Simulation summary

* RhSr6Sb2 (P-62m): GGA-PBEsol formation energy -0.62 eV per atom
* MgZnIn4O8 (R3m): r²SCAN formation energy -1.94 eV per atom
* ordered Cd0.25Zn0.75S (Cm): r²SCAN formation energy -0.93 eV per atom
* SnCdTlKTe4 (I222): MACE-MPA-0 (machine-learned potential) formation energy -0.50 eV per atom